Simulation summary

1. Br2Ca2Cu3O4 [I4/mmm, #139]: r2SCAN magnetic moment at the O site 0.08 μB
2. CdS4Zn3 [P-43m, #215]: r2SCAN band-gap shift per unit pressure 52.5 meV/GPa, calculated volumetric deformation potential of the energy gap -3.85 eV, calculated V(∂E_g^dir/∂V) -3.85 eV, incompressibility K 73.3 GPa
3. CaCuAlSi2 [I-4m2]: r2SCAN Drude plasma frequency 3.61 eV, rms band velocity at the Fermi level 6.07 ×10⁵ m/s, ρ_0λ product 24.9 ×10⁻¹⁶ Ω m², min. plasma freq. 3.24 eV, maximum Drude plasma frequency 3.78 eV, ρ_0λ along the best axis 24.0 ×10⁻¹⁶ Ω m²
4. NaNbS6 [Cc, #9]: HSE06 calculated lowest direct bandgap 2.58 eV, bandgap calculated with spin–orbit coupling (SOC) 2.49 eV
5. FePaAsO5 [C2/c]: r2SCAN+U mean Bader effective charge Q_B of Fe 1.43 e, mean Bader effective charge Q_B of Pa 3.01 e, mean Bader effective charge Q_B of As 1.77 e, mean Bader effective charge Q_B of O -1.24 e
6. C18H14AuCl2PS [P-1, #2]: r2SCAN+SOC E_g (r2SCAN+SOC) 2.72 eV
7. Co3Lu2Si5 [C2/c, #15]: r2SCAN single-crystal elastic constant C44 99.1 GPa, single-crystal elastic constant C55 88.5 GPa, single-crystal elastic constant C66 114 GPa, single-crystal elastic constant C15 9.8 GPa, single-crystal elastic constant C25 2.1 GPa, single-crystal elastic constant C35 0.0 GPa
8. Rh2Sb4Sr3 [C2/m, #12]: r2SCAN+rVV10 wavelength at the reflectance minimum 420 nm, reflectance at the dip 37 %